First-principles data

* Cu₂HgSe₂SiTe₂(111) surface (Fmm2), terminated by half a plane of Hg over Te, from the bulk band edges: r2SCAN+rVV10 ionization potential (IP) 4.53 eV
* ordered AlSb₀.₅As₀.₅(001) surface (P4̄m2), terminated by half a plane of Al over Sb, from the bulk band edges: r2SCAN+rVV10 ionization potential (IP) 5.25 eV
* Cu₂MgS₃SeSi(112̄) surface (Cm), terminated by Se over Si, from the bulk band edges: HSE ionization potential (IP) 6.08 eV
* O₅Sc₂Sr₃Te(001) surface (P4/mmm), terminated by half a plane of Te over Sr, from the bulk band edges: r²SCAN ionization potential (IP) 5.98 eV
* Ca₂Fe₇O₁₁(111̄) surface (C2/m), terminated by FeO over Fe₃O₃, from the bulk band edges: r²SCAN ionization potential (IP) 4.35 eV
* monoclinic LaTaO4 (P21/c), (001) surface, ending in O over La, from the bulk band edges: HSE ionization potential (IP) 6.51 eV
* SSe₂Sr₃(010) surface (Immm), terminated by SSe2Sr3 over SSe2Sr3, from the bulk band edges: r2SCAN+rVV10 ionization potential (IP) 4.77 eV
* Re3S4Br (P21/c), (011) surface, ending in Br over S, from the bulk band edges: HSE ionization potential (IP) 7.04 eV
* wurtzite-stannite Cu2CdGeS4 (Pmn21), (010) surface, ending in 2 S over 2 Cu, from the bulk band edges: r²SCAN ionization potential (IP) 5.19 eV
* Al₂AsBi(101) surface (I4̄2d), terminated by half a plane of Bi over Al, from the bulk band edges: HSE ionization potential (IP) 4.88 eV
* N₂ScY(001) surface (P4/mmm), terminated by YN over ScN, from the bulk band edges: r²SCAN ionization potential (IP) 2.67 eV
* AuF₅Pd(010) surface (P1̄), terminated by half a plane of Au over F, from the bulk band edges: r²SCAN ionization potential (IP) 6.86 eV